| crystal | symmetry | theory | E_inv (r2SCAN, negative for inverted bands) [eV] |
|---|---|---|---|
| MgPdTe | No. 216 | r²SCAN with spin-orbit coupling | -1.41 |
| K3Na2In4I9 | No. 139 | r²SCAN with spin-orbit coupling | 1.56 |